DFT results

crystal, case, functional, remark, standard deviation over sites of the formation energy (charge -1) [eV]
"Cl at an interstitial site in low-density amorphous InGaZnO4, ρ = 5.24 g cm⁻³", "Fermi level at the conduction band minimum, against ½Cl2", DFT-r2SCAN, a learned potential made the glass; not checked against measurements, 0.27